First-principles data

[PBEsol] TaV2Ga (P4/mmm, No. 123): bulk modulus B0 = 186 GPa
[PET-OMat-S (machine-learned potential)] TiFe2Co5 (I4/mmm): bulk modulus B0 = 164 GPa
[LDA] Nb3Se2 (I4/mmm): bulk modulus B0 = 79 GPa
[PBEsol] SrPtO3 (R-3): bulk modulus B0 = 133 GPa
[PBEsol] Sr4Sb2O (I4mm, No. 107): bulk modulus B0 = 42 GPa
[PBEsol] FrK2NbO4 (I-42m, No. 121): bulk modulus B0 = 32 GPa
[r²SCAN] La2ZnCd2Ga2 (Cm): bulk modulus B0 = 62 GPa
[MEAM (force field)] Fe14CoNi (I4/mmm, No. 139): bulk modulus B0 = 180 GPa
[PET-OMat-S (machine-learned potential)] Ta10Nb3 (P-1): bulk modulus B0 = 183 GPa
[AM05] WNi2 (P6/mmm, No. 191): bulk modulus B0 = 281 GPa
[PBEsol] GdCo9Si2 (I4_1/amd, No. 141): bulk modulus B0 = 199 GPa
[PET-MAD-S 1.6 (machine-learned potential)] TaW3Mo8 (Immm, No. 71): bulk modulus B0 = 197 GPa
[r²SCAN] Ba2ZnIn (I4/mmm, No. 139): bulk modulus B0 = 24 GPa
[PET-OMAD-S+D3(BJ) (machine-learned potential)] Al2SeSTe (Cc): bulk modulus B0 = 30 GPa
[PBEsol] MgNi5P2 (Immm): bulk modulus B0 = 165 GPa
[r²SCAN] BaSr5S2Te2Se2 (Pm, No. 6): bulk modulus B0 = 42 GPa